Computed values

[HSE06 (partly with r2SCAN force constants) + T-matrix and Boltzmann transport] AlN, platinum interstitial, neutral defect, directionally averaged (remark: the same calculation in r2SCAN missed its lab check; rough, as it's largely extrapolated to long waves): lattice thermal conductivity κL (300 K, 1e21 defects/cm³) = 16.8 W/m-K
[PBEsol (partly with r2SCAN force constants) + T-matrix and Boltzmann transport] 4H-SiC [P63mc], Re on C's site, 4H polytype, quasi-cubic (k) C site, charge +1, 2 unpaired electrons, Re relaxed off the site, no free-carrier scattering, 1e20 defects/cm³, averaged over directions (remark: the same calculation in r2SCAN missed its lab check on dopants that give free carriers; the defect's scattering is probably a little low; leaves out scattering by the defect's spin or reorientation; from a small supercell, whose images affect the defect strongly): phonon thermal conductivity at 300 K with defect-induced force-constant changes but no mass difference = 220 W/m-K
[PBEsol (partly with r2SCAN force constants) + T-matrix and Boltzmann transport] ZnInGaO4 [R3m], indium-site cerium, orientationally averaged, ordered configuration, 1×10²⁰ cm⁻³ defects in the +1 charge state, without scattering by free carriers (remark: the same calculation in r2SCAN missed its lab check on dopants that give free carriers; the defect's scattering is probably a little low; the real, disordered material conducts heat much less well): κph at 300 K for a 20 nm phonon-boundary scattering length = 5.10 W/m-K, κph at 300 K for a 100 nm phonon-boundary scattering length = 8.94 W/m-K, κph at 300 K for a 1000 nm phonon-boundary scattering length = 15.0 W/m-K
[r2SCAN + T-matrix and Boltzmann transport] α-Ga2O3 [R-3c], gallium-site magnesium, defects of charge +1 at 1 × 10²⁰ cm⁻³, no scattering by free electrons or holes (remark: this method missed its lab check on dopants that give free carriers; the defect's scattering is probably a little low): κ_lat perpendicular to c at 300 K = 13.7 W/m-K, phonon thermal conductivity parallel to the c-axis at T = 300 K = 14.7 W/m-K
[PBEsol (partly with r2SCAN force constants) + T-matrix and Boltzmann transport] MgO, aluminum interstitial, defects of charge +1 at 1 × 10²⁰ cm⁻³, no scattering by free electrons or holes (remark: the same calculation in r2SCAN missed its lab check on dopants that give free carriers; the defect's scattering is probably a little low): κL (300 K, massless defect, IFC perturbation only) = 30.0 W/m-K